Relaxed structures from a DFT study of N on Si's site near the interface of pseudomorphic Si0.75Ge0.25 on Si(001)

They can include metastable forms and reference structures, such as a clean host or a free molecule. Learned potentials proposed many of the starting structures, and made any amorphous part.

A periodic cell (Ge30NSi209, net moment 1 μB), relaxed in r2SCAN:
240
Lattice="12.174 0 0 0 12.174 0 0 0 32.9198" pbc="T T T"
Si 7.908 0.614 0.696
Si 11.558 1.867 0.703
Si 3.033 3.047 0.721
Si 6.676 4.301 0.697
Ge 10.341 5.489 0.723
Si 1.827 6.701 0.725
Si 5.466 7.941 0.719
Ge 9.117 9.149 0.726
Ge 0.623 10.323 0.706
Si 4.261 11.581 0.73
Ge 0.004 0.042 2.104
Si 3.647 1.235 2.099
Ge 7.304 2.461 2.093
Si 10.965 3.65 2.117
Si 2.402 4.865 2.077
Si 6.102 6.124 2.067
Si 9.748 7.324 2.132
Si 1.229 8.5 2.129
Si 4.853 9.757 2.105
Si 8.465 10.997 2.1
Si 1.847 0.64 3.493
Si 5.462 1.823 3.474
Si 9.155 3.055 3.487
Si 0.596 4.293 3.479
Ge 4.244 5.519 3.453
Si 7.906 6.731 3.451
Si 11.575 7.912 3.494
Si 3.037 9.167 3.493
Si 6.665 10.378 3.482
Ge 10.294 11.592 3.514
Si 7.291 8.538 4.808
Si 10.96 9.731 4.841
Si 6.083 0.036 4.859
Si 9.711 1.276 4.91
Ge 1.188 2.462 4.908
Ge 4.862 3.65 4.895
Ge 8.524 4.901 4.87
Si 12.171 6.094 4.878
Si 3.607 7.342 4.859
Si 2.464 11.015 4.855
Si 7.879 0.686 6.243
Si 1.818 6.703 6.244
Ge 5.475 7.909 6.223
Ge 9.128 9.1 6.226
Ge 0.603 10.401 6.23
Si 4.261 11.675 6.237
Si 11.5 1.864 6.316
Si 3.024 3.077 6.306
Si 6.697 4.283 6.284
Si 10.37 5.487 6.275
Si 2.425 4.898 7.649
Si 9.711 7.264 7.647
Si 1.188 8.528 7.581
Ge 4.874 9.823 7.601
Ge 8.54 11.016 7.613
Si 12.161 0.054 7.661
Si 3.672 1.29 7.683
Si 7.293 2.481 7.658
Si 10.906 3.691 7.703
Si 6.072 6.081 7.651
Si 1.827 0.657 9.003
Si 0.602 4.285 9.017
Si 4.257 5.473 9.022
Si 7.891 6.675 9.011
Ge 11.552 7.934 9.018
Ge 2.986 9.19 8.98
Si 6.701 10.419 8.985
Si 10.364 11.601 9.044
Si 5.495 1.958 9.072
Si 9.055 3.097 9.095
Ge 7.305 8.567 10.345
Ge 6.112 0.068 10.388
Si 9.72 1.242 10.392
Si 1.248 2.472 10.372
Si 0.034 6.092 10.398
Ge 3.634 7.317 10.384
Si 10.933 9.772 10.426
Si 2.363 11.006 10.38
Si 4.908 3.771 10.527
Si 8.388 4.922 10.505
Ge 10.333 5.515 11.742
Si 5.47 7.968 11.703
Si 7.941 0.656 11.801
Ge 11.594 1.805 11.758
Si 3.047 3.064 11.765
Si 1.828 6.678 11.797
Si 9.108 9.16 11.783
Si 0.597 10.338 11.773
Ge 4.212 11.602 11.752
Si 6.624 4.469 12.109
Si 2.617 4.91 13.144
Si 9.534 7.272 13.127
Si 1.178 8.497 13.125
Si 3.627 1.252 13.156
Si 7.343 2.481 13.166
Ge 11.023 3.68 13.189
Ge 4.846 9.719 13.161
Si 8.507 10.974 13.157
Si 0.01 12.131 13.165
N 6.237 5.624 13.502
Si 4.631 5.442 14.386
Si 7.63 6.454 14.378
Si 1.841 0.555 14.512
Ge 5.508 1.787 14.543
Si 0.763 4.278 14.511
Ge 11.451 7.888 14.49
Si 2.999 9.065 14.53
Si 6.709 10.31 14.535
Si 10.351 11.528 14.512
Si 9.153 3.045 14.554
Si 3.772 7.228 15.79
Si 7.251 8.389 15.788
Ge 9.74 1.183 15.914
Ge 1.253 2.405 15.904
Si 4.917 3.655 15.907
Si 8.505 4.851 15.888
Ge 0.032 6.053 15.906
Si 10.93 9.73 15.904
Si 2.435 10.907 15.886
Si 6.091 12.098 15.924
Si 1.933 6.659 17.214
Si 9.091 9.04 17.192
Si 0.606 10.319 17.249
Si 7.89 0.555 17.293
Si 11.579 1.804 17.3
Si 3.099 3.041 17.275
Si 6.723 4.222 17.288
Si 10.332 5.443 17.261
Si 5.485 7.894 17.254
Si 4.252 11.523 17.264
Si 3.675 1.193 18.622
Si 7.312 2.394 18.649
Si 10.949 3.629 18.636
Si 2.458 4.852 18.63
Si 6.099 6.065 18.622
Si 9.746 7.274 18.612
Si 1.267 8.486 18.584
Si 4.873 9.709 18.629
Si 8.507 10.875 18.598
Si 0.012 12.138 18.631
Si 11.596 7.882 19.95
Si 1.839 0.59 19.984
Si 5.485 1.796 20.005
Si 9.136 3.009 20.004
Si 0.615 4.248 19.979
Si 4.277 5.46 19.996
Si 7.923 6.673 19.987
Si 3.052 9.108 19.99
Si 6.697 10.313 19.993
Si 10.343 11.512 19.963
Si 9.743 1.17 21.343
Si 1.222 2.418 21.342
Si 0.008 6.07 21.343
Si 10.977 9.703 21.331
Si 4.876 3.631 21.358
Si 8.525 4.846 21.353
Si 3.66 7.285 21.356
Si 7.312 8.494 21.357
Si 2.447 10.939 21.35
Si 6.097 12.143 21.358
Si 7.921 0.583 22.718
Si 11.569 1.8 22.703
Si 3.044 3.029 22.713
Si 6.701 4.242 22.719
Si 10.354 5.462 22.709
Si 1.829 6.681 22.713
Si 5.484 7.894 22.72
Si 9.147 9.107 22.706
Si 0.615 10.332 22.707
Si 4.268 11.546 22.719
Si 3.655 1.203 24.076
Si 7.312 2.415 24.078
Si 10.96 3.632 24.069
Si 2.436 4.855 24.077
Si 6.091 6.069 24.082
Si 9.746 7.286 24.076
Si 1.222 8.509 24.076
Si 4.876 9.722 24.082
Si 8.535 10.934 24.077
Si 0.006 12.157 24.074
Si 1.829 0.6 25.439
Si 5.481 1.814 25.439
Si 9.135 3.031 25.439
Si 0.608 4.249 25.438
Si 4.261 5.467 25.441
Si 7.918 6.684 25.441
Si 11.568 7.904 25.441
Si 3.046 9.121 25.44
Si 6.703 10.334 25.44
Si 10.354 11.556 25.442
Si 9.743 1.21 26.808
Si 1.219 2.428 26.804
Si 4.871 3.642 26.802
Si 8.523 4.857 26.805
Si 0 6.078 26.804
Si 3.653 7.296 26.802
Si 7.31 8.511 26.805
Si 10.96 9.732 26.806
Si 2.438 10.951 26.803
Si 6.089 12.164 26.802
Si 7.911 0.606 28.167
Si 11.568 1.827 28.172
Si 3.045 3.042 28.167
Si 6.693 4.255 28.168
Si 10.346 5.473 28.168
Si 1.826 6.695 28.166
Si 5.479 7.907 28.163
Si 9.131 9.131 28.17
Si 0.612 10.347 28.167
Si 4.261 11.563 28.168
Si 0.005 0.001 29.531
Si 3.652 1.22 29.534
Si 7.299 2.431 29.534
Si 10.957 3.654 29.54
Si 2.437 4.872 29.53
Si 6.079 6.084 29.529
Si 9.735 7.301 29.528
Si 1.221 8.524 29.531
Si 4.872 9.734 29.525
Si 8.52 10.96 29.534
Si 1.826 0.614 30.899
Si 5.471 1.833 30.905
Si 9.123 3.045 30.896
Si 0.615 4.271 30.898
Si 4.254 5.486 30.903
Si 7.901 6.703 30.888
Si 11.562 7.915 30.884
Si 3.051 9.131 30.895
Si 6.688 10.356 30.894
Si 10.35 11.579 30.891
Si 8.494 4.875 32.245
Si 10.951 9.744 32.231
Si 6.08 0.006 32.267
Si 9.739 1.226 32.267
Si 1.217 2.445 32.263
Si 4.854 3.662 32.271
Si 0.019 6.107 32.255
Si 3.648 7.312 32.276
Si 7.273 8.524 32.251
Si 2.469 10.968 32.251

A periodic cell (Ge30NSi209, charge +1), relaxed in r2SCAN:
240
Lattice="12.174 0 0 0 12.174 0 0 0 32.9198" pbc="T T T"
Si 7.905 0.594 0.698
Si 11.553 1.848 0.704
Si 3.028 3.028 0.722
Si 6.67 4.281 0.699
Ge 10.331 5.466 0.726
Si 1.818 6.682 0.72
Si 5.459 7.924 0.715
Ge 9.109 9.132 0.722
Ge 0.617 10.305 0.701
Si 4.256 11.564 0.726
Ge 12.172 0.019 2.101
Si 3.64 1.211 2.099
Ge 7.294 2.436 2.095
Si 10.948 3.621 2.122
Si 2.391 4.845 2.073
Si 6.09 6.103 2.064
Si 9.734 7.303 2.127
Si 1.215 8.477 2.121
Si 4.843 9.737 2.099
Si 8.46 10.973 2.102
Ge 4.233 5.493 3.449
Si 7.894 6.702 3.447
Si 1.84 0.607 3.491
Si 5.454 1.79 3.477
Si 9.141 3.012 3.5
Si 0.584 4.267 3.471
Si 11.561 7.889 3.486
Si 3.025 9.136 3.48
Si 6.655 10.35 3.476
Ge 10.293 11.562 3.514
Si 7.276 8.509 4.801
Si 10.958 9.701 4.846
Si 2.452 10.971 4.849
Si 9.691 1.222 4.927
Ge 1.171 2.43 4.893
Ge 4.846 3.62 4.887
Ge 8.506 4.868 4.865
Si 12.153 6.069 4.864
Si 3.593 7.316 4.851
Si 6.071 12.171 4.863
Si 1.797 6.677 6.227
Ge 5.461 7.876 6.218
Ge 9.113 9.075 6.213
Ge 0.605 10.357 6.243
Si 4.249 11.612 6.231
Si 7.86 0.613 6.271
Si 11.491 1.828 6.309
Si 3.004 3.039 6.29
Si 6.681 4.243 6.277
Si 10.355 5.457 6.261
Si 3.636 1.228 7.643
Si 7.274 2.434 7.647
Si 2.389 4.867 7.618
Si 6.05 6.043 7.638
Si 9.7 7.245 7.62
Si 1.2 8.485 7.602
Ge 4.87 9.773 7.624
Si 12.147 0.017 7.657
Si 10.89 3.659 7.684
Ge 8.496 10.929 7.668
Si 1.815 0.607 8.999
Si 5.459 1.853 9.014
Si 0.579 4.255 9.002
Si 4.218 5.424 8.982
Si 7.884 6.649 8.978
Ge 11.528 7.917 9
Ge 3.007 9.117 9.024
Si 10.342 11.582 9.037
Si 9.041 3.069 9.074
Si 6.67 10.288 9.084
Ge 6.1 0.013 10.394
Si 9.697 1.229 10.38
Si 1.224 2.434 10.351
Si 4.839 3.66 10.407
Si 12.163 6.072 10.369
Ge 3.659 7.229 10.434
Si 10.928 9.765 10.408
Si 2.37 10.959 10.384
Si 8.361 4.907 10.456
Ge 7.251 8.392 10.486
Ge 11.569 1.796 11.741
Si 3.024 2.999 11.74
Ge 10.293 5.509 11.729
Si 7.899 0.727 11.794
Si 1.779 6.641 11.77
Si 9.099 9.209 11.777
Si 0.587 10.331 11.769
Ge 4.241 11.47 11.771
Si 6.471 4.521 11.911
Si 5.493 7.511 11.956
N 5.751 5.934 12.89
Si 3.631 1.18 13.134
Si 7.265 2.601 13.138
Si 2.489 4.847 13.11
Si 9.715 7.377 13.098
Si 1.235 8.504 13.104
Si 8.502 11.04 13.148
Ge 10.98 3.678 13.167
Ge 4.912 9.547 13.188
Si 0.007 12.136 13.155
Si 4.487 5.534 14.199
Si 1.834 0.568 14.503
Ge 5.481 1.819 14.516
Si 9.109 3.091 14.517
Si 0.69 4.262 14.508
Ge 11.571 7.952 14.545
Si 3.01 9.098 14.549
Si 6.725 10.364 14.533
Si 10.347 11.573 14.507
Si 8.165 6.81 14.71
Si 4.941 3.764 15.785
Si 3.769 7.254 15.767
Ge 9.727 1.239 15.898
Ge 1.255 2.422 15.898
Si 8.552 4.872 15.928
Ge 0.059 6.066 15.917
Si 7.319 8.582 15.933
Si 10.955 9.796 15.917
Si 2.441 10.945 15.888
Si 6.09 12.152 15.912
Si 3.13 3.117 17.21
Si 1.959 6.681 17.227
Si 7.891 0.6 17.286
Si 11.578 1.837 17.294
Si 6.704 4.287 17.258
Si 10.386 5.487 17.309
Si 5.489 7.916 17.25
Si 9.18 9.143 17.299
Si 0.629 10.364 17.266
Si 4.26 11.565 17.256
Si 0.016 0.008 18.637
Si 3.691 1.259 18.584
Si 7.307 2.448 18.624
Si 2.476 4.874 18.629
Si 6.106 6.104 18.628
Si 1.274 8.514 18.584
Si 4.875 9.743 18.619
Si 10.97 3.649 18.657
Si 9.766 7.311 18.651
Si 8.524 10.966 18.651
Si 1.858 0.643 19.964
Si 5.491 1.836 19.991
Si 9.133 3.045 19.997
Si 0.639 4.275 19.99
Si 4.287 5.489 20.001
Si 7.928 6.704 20
Si 11.621 7.911 19.976
Si 3.061 9.139 19.989
Si 6.698 10.344 19.997
Si 10.368 11.566 19.999
Si 10.986 9.736 21.345
Si 2.455 10.981 21.334
Si 6.097 0.005 21.351
Si 9.745 1.219 21.358
Si 1.235 2.444 21.351
Si 4.885 3.659 21.36
Si 8.532 4.873 21.36
Si 0.024 6.092 21.356
Si 3.666 7.314 21.357
Si 7.316 8.525 21.363
Si 7.921 0.607 22.719
Si 11.577 1.832 22.711
Si 3.056 3.053 22.719
Si 6.708 4.263 22.725
Si 10.364 5.483 22.714
Si 1.844 6.704 22.723
Si 5.49 7.917 22.724
Si 9.153 9.13 22.711
Si 0.631 10.364 22.707
Si 4.272 11.573 22.715
Si 0.008 0.007 24.077
Si 3.659 1.222 24.079
Si 7.313 2.433 24.083
Si 10.965 3.656 24.078
Si 2.443 4.875 24.084
Si 6.094 6.089 24.085
Si 9.751 7.305 24.079
Si 1.229 8.534 24.076
Si 4.877 9.745 24.079
Si 8.535 10.955 24.078
Si 1.831 0.615 25.442
Si 5.484 1.827 25.443
Si 9.138 3.043 25.443
Si 0.615 4.265 25.444
Si 4.268 5.48 25.447
Si 7.923 6.696 25.443
Si 11.575 7.92 25.44
Si 3.052 9.137 25.443
Si 6.705 10.348 25.441
Si 10.356 11.569 25.443
Si 9.743 1.219 26.809
Si 1.22 2.439 26.808
Si 4.872 3.651 26.807
Si 8.523 4.867 26.807
Si 0.002 6.091 26.806
Si 3.654 7.307 26.804
Si 7.309 8.521 26.805
Si 10.96 9.742 26.807
Si 2.437 10.961 26.805
Si 6.089 12.172 26.805
Si 7.911 0.609 28.168
Si 11.568 1.83 28.173
Si 3.046 3.045 28.171
Si 6.694 4.257 28.171
Si 10.347 5.476 28.168
Si 1.828 6.699 28.168
Si 5.48 7.91 28.164
Si 9.132 9.133 28.17
Si 0.612 10.35 28.168
Si 4.261 11.567 28.17
Si 0.001 0 29.531
Si 3.649 1.219 29.536
Si 7.296 2.43 29.535
Si 10.954 3.653 29.54
Si 2.433 4.872 29.531
Si 6.076 6.082 29.53
Si 9.73 7.3 29.528
Si 1.216 8.523 29.532
Si 4.868 9.734 29.525
Si 8.517 10.959 29.534
Si 1.823 0.608 30.899
Si 5.47 1.825 30.906
Si 9.121 3.037 30.897
Si 0.611 4.263 30.897
Si 4.252 5.478 30.904
Si 7.898 6.694 30.889
Si 11.558 7.905 30.885
Si 3.048 9.123 30.894
Si 6.685 10.349 30.893
Si 10.346 11.571 30.89
Si 8.486 4.862 32.245
Si 7.266 8.513 32.248
Si 10.943 9.732 32.229
Si 2.462 10.957 32.248
Si 9.733 1.214 32.267
Si 1.211 2.434 32.264
Si 4.848 3.649 32.271
Si 0.008 6.092 32.256
Si 3.64 7.301 32.274
Si 6.076 12.168 32.268

A periodic cell (Ge30NSi209, charge +1), relaxed in r2SCAN:
240
Lattice="12.174 0 0 0 12.174 0 0 0 32.9198" pbc="T T T"
Si 7.917 0.596 0.703
Si 11.563 1.853 0.707
Si 3.037 3.032 0.724
Si 6.68 4.285 0.701
Ge 10.342 5.472 0.73
Si 1.829 6.688 0.724
Si 5.469 7.928 0.718
Ge 9.121 9.135 0.727
Ge 0.627 10.31 0.705
Si 4.266 11.568 0.729
Ge 0.013 0.026 2.107
Si 3.654 1.216 2.102
Ge 7.308 2.441 2.098
Si 10.964 3.628 2.127
Si 2.405 4.851 2.076
Si 6.105 6.109 2.067
Si 9.751 7.309 2.134
Si 1.233 8.486 2.128
Si 4.858 9.742 2.103
Si 8.478 10.978 2.109
Si 1.857 0.614 3.496
Si 5.469 1.797 3.481
Si 9.157 3.019 3.502
Si 0.601 4.275 3.479
Ge 4.248 5.499 3.452
Si 7.91 6.709 3.452
Si 11.581 7.895 3.495
Si 3.044 9.147 3.49
Si 6.671 10.355 3.481
Ge 10.313 11.565 3.525
Si 7.298 8.517 4.807
Si 6.089 0.004 4.868
Si 9.711 1.232 4.931
Ge 1.195 2.44 4.9
Ge 4.866 3.628 4.892
Ge 8.528 4.875 4.87
Si 0.003 6.078 4.876
Si 3.614 7.322 4.857
Si 10.987 9.707 4.86
Si 2.474 10.986 4.862
Si 1.825 6.684 6.241
Ge 5.482 7.884 6.222
Ge 9.136 9.081 6.221
Si 4.271 11.633 6.248
Si 7.878 0.623 6.272
Si 11.515 1.833 6.311
Si 3.029 3.05 6.302
Si 6.703 4.252 6.281
Si 10.377 5.464 6.269
Ge 0.639 10.36 6.263
Si 2.422 4.876 7.636
Si 6.08 6.054 7.645
Si 9.727 7.253 7.631
Si 1.241 8.485 7.629
Ge 4.888 9.782 7.626
Si -0.001 0.028 7.664
Si 3.668 1.256 7.673
Si 7.298 2.444 7.651
Si 10.924 3.665 7.685
Ge 8.525 10.944 7.667
Si 1.839 0.62 9.01
Si 0.608 4.262 9.012
Si 4.256 5.439 9.001
Si 7.907 6.658 8.988
Ge 11.558 7.922 9.012
Si 10.369 11.585 9.043
Si 5.498 1.893 9.051
Si 9.075 3.059 9.064
Ge 3.056 9.117 9.062
Si 6.687 10.317 9.069
Ge 6.117 0.026 10.399
Si 9.725 1.23 10.387
Si 1.253 2.446 10.366
Si 8.431 4.906 10.441
Si 0.027 6.078 10.381
Si 10.949 9.768 10.416
Si 2.382 10.968 10.394
Si 4.883 3.716 10.469
Ge 3.715 7.212 10.493
Ge 7.29 8.434 10.466
Ge 10.328 5.525 11.735
Si 7.925 0.706 11.792
Ge 11.593 1.804 11.753
Si 3.054 3.018 11.762
Si 1.804 6.658 11.794
Si 9.123 9.198 11.78
Si 0.6 10.334 11.777
Ge 4.245 11.504 11.769
Si 6.608 4.511 11.955
Si 5.577 7.612 11.996
Si 2.557 4.877 13.121
Si 9.588 7.326 13.108
Si 1.188 8.497 13.124
Si 3.638 1.194 13.15
Si 7.31 2.562 13.158
Ge 11.009 3.688 13.175
N 6.092 6.067 13.162
Ge 4.889 9.602 13.209
Si 8.501 11.02 13.154
Si 0.009 12.135 13.162
Si 4.52 5.557 14.332
Si 7.651 6.619 14.329
Si 1.833 0.569 14.511
Ge 5.492 1.823 14.525
Si 9.134 3.082 14.535
Si 0.727 4.282 14.52
Ge 11.474 7.919 14.506
Si 2.981 9.094 14.548
Si 6.715 10.361 14.546
Si 10.345 11.56 14.51
Si 4.932 3.734 15.836
Si 8.444 4.904 15.821
Si 3.726 7.279 15.821
Si 7.255 8.469 15.819
Ge 9.725 1.221 15.903
Ge 1.244 2.421 15.901
Ge 0.019 6.071 15.908
Si 10.927 9.765 15.906
Si 2.425 10.94 15.894
Si 6.084 12.15 15.923
Si 3.101 3.104 17.231
Si 10.288 5.488 17.226
Si 1.9 6.68 17.24
Si 9.102 9.08 17.214
Si 7.885 0.59 17.291
Si 11.564 1.834 17.294
Si 6.705 4.27 17.267
Si 5.476 7.925 17.253
Si 0.598 10.351 17.255
Si 4.246 11.56 17.259
Si 3.675 1.247 18.594
Si 7.3 2.434 18.631
Si 10.919 3.667 18.61
Si 2.449 4.874 18.631
Si 6.088 6.098 18.621
Si 9.736 7.3 18.615
Si 1.251 8.519 18.593
Si 4.865 9.744 18.626
Si 8.501 10.915 18.605
Si -0.001 12.171 18.63
Si 1.837 0.632 19.964
Si 5.478 1.83 19.993
Si 9.122 3.039 19.994
Si 0.593 4.274 19.964
Si 4.269 5.486 19.995
Si 7.913 6.698 19.988
Si 11.585 7.903 19.956
Si 3.045 9.137 19.988
Si 6.69 10.34 19.992
Si 10.338 11.541 19.969
Si 9.732 1.2 21.339
Si 1.206 2.445 21.332
Si 0.002 6.09 21.343
Si 10.967 9.727 21.333
Si 2.443 10.975 21.337
Si 6.089 -0.001 21.351
Si 4.869 3.656 21.355
Si 8.517 4.869 21.352
Si 3.653 7.311 21.354
Si 7.304 8.518 21.357
Si 7.913 0.604 22.714
Si 11.56 1.82 22.699
Si 3.033 3.05 22.705
Si 6.695 4.261 22.719
Si 10.349 5.479 22.708
Si 1.825 6.699 22.711
Si 5.479 7.913 22.72
Si 9.14 9.126 22.707
Si 0.613 10.355 22.699
Si 4.262 11.569 22.712
Si -0.001 0.001 24.07
Si 3.647 1.223 24.07
Si 7.305 2.432 24.078
Si 10.954 3.648 24.068
Si 2.431 4.872 24.076
Si 6.086 6.087 24.082
Si 9.741 7.302 24.076
Si 1.218 8.529 24.07
Si 4.87 9.742 24.077
Si 8.527 10.953 24.074
Si 1.824 0.611 25.436
Si 5.474 1.826 25.436
Si 9.131 3.042 25.439
Si 0.605 4.26 25.437
Si 4.258 5.477 25.44
Si 7.915 6.694 25.441
Si 11.567 7.917 25.437
Si 3.043 9.133 25.438
Si 6.698 10.347 25.439
Si 10.35 11.567 25.44
Si 6.085 0 26.801
Si 9.74 1.219 26.807
Si 1.216 2.437 26.804
Si 4.868 3.651 26.803
Si 8.52 4.866 26.805
Si 12.172 6.088 26.802
Si 3.65 7.306 26.8
Si 7.306 8.521 26.803
Si 10.957 9.741 26.804
Si 2.434 10.96 26.801
Si 7.909 0.609 28.166
Si 11.567 1.83 28.171
Si 3.044 3.044 28.168
Si 6.692 4.257 28.169
Si 10.346 5.476 28.167
Si 1.826 6.697 28.166
Si 5.478 7.91 28.162
Si 9.13 9.133 28.169
Si 0.61 10.349 28.166
Si 4.259 11.566 28.168
Si 0.004 0.002 29.53
Si 3.652 1.22 29.535
Si 7.299 2.432 29.535
Si 10.957 3.655 29.54
Si 2.436 4.872 29.53
Si 6.079 6.084 29.53
Si 9.733 7.301 29.528
Si 1.219 8.524 29.531
Si 4.871 9.735 29.524
Si 8.52 10.96 29.534
Si 1.827 0.609 30.9
Si 5.475 1.826 30.907
Si 9.125 3.04 30.898
Si 0.616 4.265 30.899
Si 4.256 5.48 30.904
Si 7.902 6.697 30.89
Si 11.562 7.907 30.886
Si 3.052 9.126 30.894
Si 6.69 10.35 30.894
Si 10.351 11.573 30.891
Si 8.495 4.866 32.248
Si 10.952 9.736 32.231
Si 9.743 1.218 32.269
Si 1.219 2.437 32.265
Si 4.856 3.652 32.273
Si 0.018 6.097 32.259
Si 3.649 7.305 32.275
Si 7.275 8.517 32.251
Si 2.471 10.96 32.25
Si 6.086 12.171 32.27
